DFT results

When a (0001)-oriented WRh3 surface [P6_3/mmc, no. 194] (film thickness 4.3 Å) is calculated with PBE, the density of states within about 0.2 eV of the Fermi level is 1.387 states/eV per atom. We ran PBE on a (10-10)-oriented TiS surface [P6_3/mmc, no. 194] (film thickness 5.5 Å) and found that its density of states within about 0.2 eV of the Fermi level is 0.651 states/eV per atom. We ran PBEsol on a (100)-oriented TiNiGeSi surface [Pmn2_1, no. 31] (film thickness 3.8 Å) and found that its density of states within about 0.2 eV of the Fermi level is 0.630 states/eV per atom. We ran AM05 on a (100)-oriented AgAuPdSn surface [Pmn2_1, no. 31] (film thickness 4.7 Å) and found that its density of states within about 0.2 eV of the Fermi level is 0.456 states/eV per atom.